Compound & Space group & Case & Functional & Remark & Result \\
\hline
monoclinic ZrO2 & P21/c & Ag on Zr's site, charge +2, spin 1/2, about C1 symmetry, nucleus: O with 1 Ag at 2.10 Å and 3 Zr at 2.24 to 2.57 Å, 2.57 Å from the atom with the most spin & r2SCAN on HSE06 geometries & a lower, rearranged state exists; in a test radical the isotropic part was over 25% off the all-electron value & isotropic part of the ¹⁷O hyperfine tensor -15.2 MHz; ¹⁷O anisotropic HFCC A_aniso (A∥ = A_iso + 2A_aniso) -11.8 MHz \\
monoclinic HfO2 & P21/c, #14 & Si–W complex (SiHf–WHf), charge -1, spin 1/2, about C1 symmetry, nucleus: O with 1 Si at 1.67 Å and 2 Hf at 2.11 to 2.19 Å, 4.89 Å from the atom with the most spin & DFT-HSE06 & may be spin-contaminated & isotropic part of the ¹⁷O hyperfine tensor 62.6 MHz; ¹⁷O anisotropic HFCC A_aniso (A∥ = A_iso + 2A_aniso) 8.52 MHz; ¹⁷O C_Q -3.36 MHz; electric field gradient asymmetry parameter 0.56; atomic spin population (Voronoi partitioning) -0.052 electrons; net s-electron spin within the atom's projector augmented-wave sphere -0.007 electrons \\
sapphire (Al2O3) & - & Ca–vacancy complex (CaAl–VO), charge 0, spin 1/2, about C1 symmetry, nucleus: O with 4 Al at 1.85 to 1.98 Å, 1.96 Å from the atom with the most spin & PBEsol on HSE06 geometries & - & isotropic part of the ¹⁷O hyperfine tensor -45.6 MHz; ¹⁷O anisotropic HFCC A_aniso (A∥ = A_iso + 2A_aniso) -6.73 MHz; ¹⁷O C_Q 2.48 MHz; atomic spin population (Voronoi partitioning) 0.048 electrons \\
ordered Hf0.5Zr0.5O2 & Pc, #7 & N–Sc complex (NO–ScHf), polar orthorhombic phase, Hf and Zr in alternate (001) planes, charge +3, spin 1/2, on the O site with 2 Hf and 1 Zr at a mean 2.11 Å, about C1 symmetry, nucleus: O with 2 Hf at 2.10 to 2.35 Å and 2 Zr at 2.22 to 2.23 Å, 3.61 Å from the atom with the most spin & PBEsol on HSE06 geometries & - & isotropic part of the ¹⁷O hyperfine tensor -3.25 MHz; ¹⁷O anisotropic HFCC A_aniso (A∥ = A_iso + 2A_aniso) -2.04 MHz; ¹⁷O C_Q 0.83 MHz; atomic spin population (Voronoi partitioning) 0.013 electrons \\